r2SCAN gives BeTh(BO3)2 (C2/c, monoclinic) (remark: without LO-TO splitting) a top optical phonon of 1380 cm-1.